Calculated properties

Formula & Space group & System & Theory & Result \\
\hline
La2Rh & P-3m1 & - & HSE06 & calculated E_g 0.00 eV \\
NbMoN2 & Pmc21 & - & r2SCAN & V/N 10.5 Å³/atom \\
Co2Si & Fm-3m & +2% biaxial strain in the (001) plane, other dimensions held & PBEsol+DMFT & largest lasting magnetic moment of any d shell in the paramagnetic regime 0.300 Bohr magnetons; largest instantaneous d-shell magnetic moment 1.408 Bohr magnetons; m*/m_band 1.588 \\
MgPtGa3 & I4mm & - & PBEsol & lowest zone-centre optic mode frequency (negative when imaginary) 87.28 cm-1 \\
In6AlAs6Sb & R3m & at 1 GPa & r2SCAN & calculated E_g 0.00 eV \\
La4Cu3Ge & Pmm2 & +0.8% biaxial strain in the (001) plane & HISS & electronic DOS in a window of about ±0.2 eV centered on the Fermi energy 0.842 states/eV per atom \\
Na3PTe4 & I-43m & - & r2SCAN & unit cell dimension a 7.884 angstrom; ρ_calc 4.136 g/cm3; average nearest-neighbor distance ⟨d_NN⟩ 2.758 angstrom \\
ZrAuIn2 & P4/mmm & - & PBEsol & V/N 20.0 Å³/atom \\